DFT results

aqueous-phase C4H5O4⁻ (singlet, protonated at carboxyl O; ligand, in any protonation state: succinate) was studied in ωB97M-V/SMD//B3LYP-D4 with 12 explicit outer waters, where its average total IAO charge on the outer-sphere water molecules equals -0.28 e. [Ir(OH)4(H2O)2](aq) (octahedral, doublet) was studied in ωB97M-V/SMD//B3LYP-D4 with 12 explicit outer waters, where its average total IAO charge on the outer-sphere water molecules equals -0.03 e. [Mn(OH)2(H2O)4]+ in water (octahedral, quintet) was studied in ωB97M-V/SMD//B3LYP-D4 with 12 explicit outer waters, where its average total IAO charge on the outer-sphere water molecules equals 0.27 e. Within ωB97M-V/SMD//B3LYP-D4 with 12 explicit outer waters, aqueous [Co(OH)(H2O)5]²⁺ (octahedral, singlet) is found to have an average total IAO charge on the outer-sphere water molecules of 0.66 e. aqueous H3PO4 (singlet, protonated at phosphoryl O ×3; ligand, in any protonation state: phosphate) was studied in ωB97M-V/SMD//B3LYP-D4 with 12 explicit outer waters, where its average total IAO charge on the outer-sphere water molecules equals 0.22 e. Within ωB97M-V/SMD//B3LYP-D4 with 12 explicit outer waters, aqueous C4H3O5³⁻ (singlet; ligand, in any protonation state: L-malate) is found to have an average total IAO charge on the outer-sphere water molecules of -1.01 e. the hydrated C4H4O6²⁻ ion in solution (singlet, protonated at alcohol O ×2; ligand, in any protonation state: L-tartrate) was studied in ωB97M-V/SMD//B3LYP-D4 with 12 explicit outer waters, where its average total IAO charge on the outer-sphere water molecules equals -0.60 e. Within ωB97M-V/SMD//B3LYP-D4 with 12 explicit outer waters, the aqueous [Fe(H2O)6]³⁺ ion (octahedral, sextet) is found to have an average total IAO charge on the outer-sphere water molecules of 1.04 e. [Al(OH)2(H2O)3]+ in water (trigonal bipyramidal, singlet) was studied in ωB97M-V/SMD//B3LYP-D4 with 12 explicit outer waters, where its average total IAO charge on the outer-sphere water molecules equals 0.33 e. Within ωB97M-V/SMD//B3LYP-D4 with 12 explicit outer waters, the dication [Al(OH)(H2O)5]²⁺ in water (octahedral, singlet) is found to have an average total IAO charge on the outer-sphere water molecules of 0.66 e. Within ωB97M-V/SMD//B3LYP-D4 with 12 explicit outer waters, CH4N5⁺(aq) (singlet, protonated at ring N ×2; ligand, in any protonation state: 5-aminotetrazolate) (remark: a structure keeps a stray imaginary mode) is found to have an average total IAO charge on the outer-sphere water molecules of 0.27 e.